[DFT-r2SCAN] Yb2Ag3RuSi4 (C222): density = 8.229 g/cm³, mean distance to the nearest neighbour = 2.547 Å, lattice constant a = 5.846 Å, lattice constant b = 10.44 Å, lattice constant c = 5.839 Å, mean distance from Ru to its 4 nearest neighbours = 2.402 Å
[DFT-r2SCAN] Au10InSn (C2/m): density = 16.69 g/cm³, mean distance to the nearest neighbour = 2.905 Å, lattice constant a = 8.502 Å, lattice constant b = 8.496 Å, lattice constant c = 6.437 Å, β of the conventional cell = 109.5 °
[DFT-r2SCAN] Ga4AlSb5 (Imm2): density = 5.243 g/cm³, mean distance to the nearest neighbour = 2.657 Å, lattice constant a = 4.346 Å, lattice constant b = 21.72 Å, lattice constant c = 6.139 Å, mean distance from the Sb site to its 4 nearest neighbours = 2.660 Å
[DFT-r2SCAN] SnSi4 (Imma): density = 3.394 g/cm³, mean distance to the nearest neighbour = 2.412 Å, lattice constant a = 3.956 Å, lattice constant b = 4.010 Å, lattice constant c = 28.50 Å, mean distance from the Sn site to its 4 nearest neighbours = 2.648 Å
[DFT-r2SCAN] CaAl4As4Se (R3m): density = 3.530 g/cm³, mean distance to the nearest neighbour = 2.491 Å, lattice constant a = 4.067 Å, lattice constant c = 51.89 Å, mean distance from the Ca site to its 4 nearest neighbours = 2.783 Å
[DFT-HSE06] ZnCd5S4Te2 (P1): density = 5.113 g/cm³, mean distance to the nearest neighbour = 2.525 Å, lattice constant a = 7.354 Å, lattice constant b = 7.355 Å, lattice constant c = 7.389 Å, mean distance from Zn to its 4 nearest neighbours = 2.466 Å
[DFT-r2SCAN] Ti6PtGa (Pm-3): density = 7.159 g/cm³, mean distance to the nearest neighbour = 2.557 Å, lattice constant a = 5.040 Å, mean distance from the Ga site to its 12 nearest neighbours = 2.829 Å
[DFT-HSE06] Al2S2Se (Immm): density = 3.414 g/cm³, mean distance to the nearest neighbour = 2.405 Å, lattice constant a = 3.498 Å, lattice constant b = 4.860 Å, lattice constant c = 11.27 Å, mean distance from the Al site to its 6 nearest neighbours = 2.457 Å
[r²SCAN+rVV10] Hf4SSe5Te2 (Pm): density = 7.341 g/cm³, mean distance to the nearest neighbour = 2.685 Å, lattice constant a = 6.398 Å, lattice constant b = 3.696 Å, lattice constant c = 13.35 Å, β of the conventional cell = 90.02 °
[DFT-r2SCAN] Ca2FeO3 (P-3m1): density = 4.156 g/cm³, mean distance to the nearest neighbour = 2.282 Å, lattice constant a = 3.293 Å, lattice constant c = 7.830 Å, mean distance from the Fe site to its 6 nearest neighbours = 2.206 Å
[DFT-PBEsol] gallium ferrite (P63/mmc) (remark: not the ground state): density = 5.515 g/cm³, mean distance to the nearest neighbour = 1.950 Å, lattice constant a = 3.190 Å, lattice constant c = 11.86 Å, mean distance from the Fe site to its 6 nearest neighbours = 2.084 Å; vs observed: FeGaO3 (orthorhombic, Pna21): density = 5.53 g/cm³ (single crystal, X-ray density, Ga(2-x)Fe(x)O3 with x near 1, X-ray diffraction)
[DFT-r2SCAN] AlGaV2O8 (C2/m): density = 4.069 g/cm³, mean distance to the nearest neighbour = 1.741 Å, lattice constant a = 8.128 Å, lattice constant b = 5.535 Å, lattice constant c = 5.925 Å, β of the conventional cell = 90.08 °
[DFT-r2SCAN] Mg3ZnO (Pm-3m): density = 3.403 g/cm³, mean distance to the nearest neighbour = 2.286 Å, lattice constant a = 4.223 Å, mean distance from the Mg site to its 2 nearest neighbours = 2.111 Å
[DFT-r2SCAN] KInO2 (R-3m): density = 5.331 g/cm³, mean distance to the nearest neighbour = 2.344 Å, lattice constant a = 3.310 Å, lattice constant c = 18.31 Å, mean distance from the In site to its 6 nearest neighbours = 2.223 Å
[DFT-r2SCAN] LiZrRuBi (F-43m): density = 9.700 g/cm³, mean distance to the nearest neighbour = 2.831 Å, lattice constant a = 6.539 Å, mean distance from the Bi site to its 8 nearest neighbours = 2.831 Å
[DFT-r2SCAN] HfScIn (P4/nmm): density = 7.933 g/cm³, mean distance to the nearest neighbour = 3.024 Å, lattice constant a = 4.252 Å, lattice constant c = 7.833 Å, mean distance from the Sc site to its 9 nearest neighbours = 3.176 Å
[DFT-r2SCAN] VW2MoSi8 (Pmmm): density = 7.756 g/cm³, mean distance to the nearest neighbour = 2.568 Å, lattice constant a = 3.188 Å, lattice constant b = 6.364 Å, lattice constant c = 7.800 Å, mean distance from the V site to its 10 nearest neighbours = 2.564 Å
[DFT-r2SCAN] silver(I) chloride (P63/mmc): density = 5.635 g/cm³, mean distance to the nearest neighbour = 2.781 Å, lattice constant a = 3.705 Å, lattice constant c = 7.106 Å, mean distance from the Cl site to its 6 nearest neighbours = 2.781 Å; vs observed: AgCl (halite type, Fm-3m): density = 5.55 g/cm³ (X-ray density)
[DFT-r2SCAN] RhNiSi4 (R-3m): density = 5.424 g/cm³, mean distance to the nearest neighbour = 2.357 Å, lattice constant a = 3.887 Å, lattice constant c = 19.23 Å, mean distance from the Rh site to its 8 nearest neighbours = 2.416 Å
[DFT-r2SCAN] Zn2P (Fm-3m): density = 5.223 g/cm³, mean distance to the nearest neighbour = 2.556 Å, lattice constant a = 5.903 Å, mean distance from the Zn site to its 4 nearest neighbours = 2.556 Å
[DFT-r2SCAN] Na2Au2Ba2TeSe3 (P1): density = 5.688 g/cm³, mean distance to the nearest neighbour = 2.728 Å, lattice constant a = 5.128 Å, lattice constant b = 7.544 Å, lattice constant c = 8.414 Å, mean distance from Se to its nearest neighbour = 2.432 Å
[DFT-PBEsol] MnSnAl (P42/mmc): density = 6.300 g/cm³, mean distance to the nearest neighbour = 2.587 Å, lattice constant a = 4.372 Å, lattice constant c = 5.532 Å, mean distance from the Sn site to its 6 nearest neighbours = 2.647 Å
[DFT-r2SCAN] In4PAs3 (I-42m): density = 5.342 g/cm³, mean distance to the nearest neighbour = 2.597 Å, lattice constant a = 6.058 Å, lattice constant c = 12.11 Å, mean distance from the In site to its 4 nearest neighbours = 2.623 Å
[DFT-r2SCAN] PtCu3Ag2 (P-3m1): density = 11.74 g/cm³, mean distance to the nearest neighbour = 2.674 Å, lattice constant a = 2.749 Å, lattice constant c = 12.99 Å, mean distance from the Pt site to its 12 nearest neighbours = 2.695 Å